α-Al2O3, complex formed by a vacancy on the Al sublattice and a H interstitial, charge 0, spin 1, about C1 symmetry, nucleus: O with 4 Al at 1.87 to 2.01 Å, 2.5 Å from the atom with the most spin
functional: HSE06
remark: the ground state is unsure
a_iso(¹⁷O): -8.25 MHz
uniaxial hyperfine constant b of the oxygen-17 nucleus (A∥ = a + 2b): -9.14 MHz
spin density integrated over the atom's Voronoi cell: 0.102 electrons
atomic s spin population ρs (PAW sphere): 0.003 electrons
local p-channel spin population (PAW-sphere projection): 0.091 electrons

monoclinic HfO2 [P21/c], Al on Hf's site, charge +1, spin 1, about C1 symmetry, nucleus: O with 3 Hf at 2.03 to 2.18 Å, 2.71 Å from the atom with the most spin
functional: DD-PBE0 on HSE06 geometries
remark: a lower, rearranged state exists
a_iso(¹⁷O): -5.49 MHz
uniaxial hyperfine constant b of the oxygen-17 nucleus (A∥ = a + 2b): -4.66 MHz
spin density integrated over the atom's Voronoi cell: 0.055 electrons

α-quartz SiO2 [P3_221], complex formed by a F-for-O substitution and a P-for-Si substitution, charge -1, spin 1/2, about C1 symmetry, nucleus: O with 1 Si at 1.60 Å and 1 P at 1.74 Å, 1.74 Å from the atom with the most spin
functional: r²SCAN on HSE06 geometries
remark: this charge is never the stable one; in a test radical the isotropic part was over 25% off the all-electron value
a_iso(¹⁷O): -138 MHz
uniaxial hyperfine constant b of the oxygen-17 nucleus (A∥ = a + 2b): -18.8 MHz

monoclinic ZrO2, Cu-for-Zr substitution, charge 0, spin 1/2, about C1 symmetry, nucleus: O with 1 Cu at 1.86 Å and 2 Zr at 2.14 to 2.20 Å, 2.77 Å from the atom with the most spin
functional: PBEsol on HSE06 geometries
a_iso(¹⁷O): -5.56 MHz
uniaxial hyperfine constant b of the oxygen-17 nucleus (A∥ = a + 2b): -6.71 MHz
CQ(¹⁷O): -6.67 MHz
spin density integrated over the atom's Voronoi cell: 0.043 electrons

bixbyite In2O3 [Ia-3], O self-interstitial, charge +1, spin 1/2, about C1 symmetry, nucleus: O with 1 O at 1.32 Å and 2 In at 2.18 to 2.32 Å, part of the defect and with the most spin
functional: PBEsol on HSE06 geometries
a_iso(¹⁷O): -21.5 MHz
uniaxial hyperfine constant b of the oxygen-17 nucleus (A∥ = a + 2b): -81.1 MHz
CQ(¹⁷O): 12.7 MHz
spin density integrated over the atom's Voronoi cell: 0.472 electrons

beta-Ga2O3 [C2/m], interstitial N, charge +1, spin 1, about Cs symmetry, nucleus: O with 1 N at 1.22 Å and 1 Ga at 2.01 Å, 1.22 Å from the atom with the most spin
functional: HSE06
a_iso(¹⁷O): -31.8 MHz
uniaxial hyperfine constant b of the oxygen-17 nucleus (A∥ = a + 2b): 29.9 MHz
CQ(¹⁷O): -6.23 MHz
asymmetry parameter η: 0.20
spin density integrated over the atom's Voronoi cell: 0.635 electrons
atomic s spin population ρs (PAW sphere): 0.011 electrons

zincite (ZnO), vacancy on the O sublattice, charge +1, spin 1/2, about C3v symmetry, nucleus: O with 4 Zn at 1.94 to 1.99 Å, 1.94 Å from the atom with the most spin, mean of 3 alike
functional: r²SCAN on HSE06 geometries
remark: this charge is never the stable one; in a test radical the isotropic part was over 25% off the all-electron value
a_iso(¹⁷O): -16.5 MHz
uniaxial hyperfine constant b of the oxygen-17 nucleus (A∥ = a + 2b): -4.15 MHz

InGaZnO4 [P2/m], vacancy of O next to a vacancy of Zn, Ga and Zn ordered in rows, charge +1, spin 1/2, on the O site with 2 Ga and 2 Zn at a mean 1.99 Å, about C1 symmetry, nucleus: O with 1 Zn at 2.03 Å and 3 In at 2.13 to 2.17 Å, 2.73 Å from the atom with the most spin
functional: PBEsol on HSE06 geometries
a_iso(¹⁷O): 0.64 MHz
uniaxial hyperfine constant b of the oxygen-17 nucleus (A∥ = a + 2b): -11.1 MHz
CQ(¹⁷O): -0.74 MHz
spin density integrated over the atom's Voronoi cell: 0.066 electrons

HfZrO4 [Pc], Ge-for-Hf substitution, polar orthorhombic phase, Hf and Zr in alternate (001) planes, charge +1, spin 1/2, about C1 symmetry, nucleus: O with 2 Hf at 2.05 to 2.13 Å and 1 Zr at 2.17 Å, 4.99 Å from the atom with the most spin
functional: HSE06
a_iso(¹⁷O): -2.87 MHz
uniaxial hyperfine constant b of the oxygen-17 nucleus (A∥ = a + 2b): -2.92 MHz
CQ(¹⁷O): 1.16 MHz
asymmetry parameter η: 0.53
spin density integrated over the atom's Voronoi cell: 0.016 electrons
local p-channel spin population (PAW-sphere projection): 0.015 electrons